Calculated properties

compound, symmetry, system, experimental value, functional, result
BeTa₂SiO₈, No. 119, temperature: 300, -, r2SCAN meta-GGA, lattice thermal conductivity along c at 300 K by the Boltzmann equation in r2SCAN 12.79 W/(m K)
KAu₃SnSi₂Te₆, No. 149, temperature: 300, -, r2SCAN+rVV10, lattice thermal conductivity along c at 300 K by the Boltzmann equation in r2SCAN 0.65 W/(m K)
YBiTe₃, No. 70, temperature: 300, -, r2SCAN meta-GGA, lattice thermal conductivity along c at 300 K by the Boltzmann equation in r2SCAN 1.06 W/(m K)
Sn₃GeSe₄, No. 6, temperature: 300, -, r2SCAN+rVV10, lattice thermal conductivity along c at 300 K by the Boltzmann equation in r2SCAN 1.31 W/(m K)
YScH2O2, P-4m2, temperature: 300, -, r2SCAN meta-GGA, lattice thermal conductivity along c at 300 K by the Boltzmann equation in r2SCAN 9.60 W/(m K)
B₂O₃, No. 44, temperature: 300, "B2O3 (amorphous): thermal conductivity 0.52 W/(m K) (298 K, hot-wire)", r2SCAN meta-GGA, lattice thermal conductivity along c at 300 K by the Boltzmann equation in r2SCAN 100.52 W/(m K)
Cs₂Zn₃Se₄, No. 72, temperature: 300, -, r2SCAN meta-GGA, lattice thermal conductivity along c at 300 K by the Boltzmann equation in r2SCAN 0.81 W/(m K)
pyrochlore AlF₃, -, temperature: 300, "AlF3 (phase not stated): thermal conductivity 0.31 W/(m K) (cross-plane, 0.194-0.544 um film on sapphire)", r2SCAN meta-GGA, lattice thermal conductivity along c at 300 K by the Boltzmann equation in r2SCAN 13.98 W/(m K)
Mo4SiO8, F-43m, temperature: 300, -, r2SCAN meta-GGA, lattice thermal conductivity along c at 300 K by the Boltzmann equation in r2SCAN 31.25 W/(m K)
ZnInSbTe, No. 29, temperature: 300, -, r2SCAN meta-GGA, lattice thermal conductivity along c at 300 K by the Boltzmann equation in r2SCAN 7.06 W/(m K)
In₇As₅S₃, No. 160, "temperature: 300, grain: 50", -, r2SCAN+rVV10, lattice thermal conductivity along c at 300 K by the Boltzmann equation in r2SCAN 8.44 W/(m K); share of the lattice thermal conductivity in r2SCAN with dispersion forces at 300 K that is left in grains of 50 nm 31 %
Hf(TeO3)2, P21/c, temperature: 300, -, r2SCAN+rVV10, lattice thermal conductivity along c at 300 K by the Boltzmann equation in r2SCAN 1.30 W/(m K)